DFT results

crystal & space group & case & method & remark & result & experimental value \\
\hline
Rb2ZnSnTe4 & I-42m & - & hybrid DFT (HSE06) & without LO-TO splitting & highest phonon wavenumber at q = 0 (without LO–TO splitting) 204 cm^-1 & - \\
orthorhombic CoO$_6$Pt$_3$ & Cmmm & under 8 GPa pressure & DFT (r2SCAN) & not the ground state; without LO-TO splitting & highest phonon wavenumber at q = 0 (without LO–TO splitting) 772 cm^-1 & - \\
rhombohedral alite (tricalcium silicate) & - & - & DFT (r2SCAN) & - & a-axis lattice constant 7.119 Å; cell length c 25.14 Å; mass per unit volume 3.092 g/cm^3; mean NN distance 1.952 Å; minimum first-shell coordination distance d$_{min}$ of Si 1.619 Å; distance from Si to its farthest first-shell neighbor 1.657 Å & a = 7.057, c = 24.974 Å (R, single crystal), density = 3.22 g/cm³ (rhombohedral) \\
tetragonal Au$_2$MgMo & P4/mmm & - & BLYP & - & E$_{form}$ -0.12 eV/atom & - \\
tetragonal ordered In$_{0.2}$Ga$_{0.4}$Al$_{0.4}$P & I$\bar{4}$m2 & - & PET-OMat-S (machine-learned potential) & - & bulk modulus B$_0$ 75 GPa & - \\
tetragonal zinc titanium nitride & I$\bar{4}$2d & - & PET-OMAD-S (machine-learned potential) & - & E$_{form}$ -0.98 eV/atom & - \\
orthorhombic Cl$_2$SSeY$_2$ & Pmm2 & - & optPBE-vdW & - & maximum zone-centre phonon frequency ω$_{max}$ of the modelled cell 267.2 cm^-1; mixing energy relative to YSCl and YSeCl in the Pmmn structure 10.26 meV atom⁻¹ & - \\
monoclinic ordered In$_{0.2}$Al$_{0.2}$Ga$_{0.6}$P$_{0.2}$As$_{0.8}$ & Cm & - & hybrid DFT (HSE06) & - & atomic volume 23.4 Å^3/atom & - \\
tetragonal AgCa$_2$Cd & P4/mmm & - & DFT (LDA) & - & atomic volume 24.1 Å^3/atom & - \\
KScS2 & P-3m1 & - & hybrid DFT (HSE06) & - & computed E$_g$ 2.90 eV & - \\
ScCu3In2O6 & P-3m1 & - & HISS & - & computed E$_g$ 2.76 eV & - \\
CsKAg2Te2 & P-3m1 & - & DFT (PBEsol) & - & directionally averaged hole effective mass (harmonic mean) 0.122 m_e; VRH shear modulus G 15.58 GPa; isotropic Young's modulus in the Voigt–Reuss–Hill (VRH) scheme 39.20 GPa; second-order elastic constant C$_{11}$ 72.65 GPa; second-order elastic constant C$_{12}$ 32.53 GPa & - \\
trigonal AsHKNa & P3m1 & - & DFT (r2SCAN) & - & maximum zone-centre phonon frequency ω$_{max}$ of the modelled cell 2038 cm^-1 & - \\
triclinic AsBi$_2$InO$_{16}$Ta$_4$ & P1 & - & DFT (PBEsol) & - & S-wave velocity of the polycrystalline material 2.672 km s⁻¹; Debye temperature from elastic constants 378.6 K & - \\
hexagonal tungsten monohydride & P6$_3$/mmc & - & hybrid DFT (HSE06) & - & atomic volume 8.7 Å^3/atom & - \\
tetragonal PdRh$_2$Zn$_3$ & P4/mmm & (100) plane strained biaxially by +1% & vdW-DF2 & - & electronic density of states near the Fermi level (within about 0.2 eV) 0.474 states/eV per atom; total energy per atom referenced to zero strain 1.124 meV atom⁻¹; average of the two in-plane principal stresses (tension taken as positive) 1.365 GPa & - \\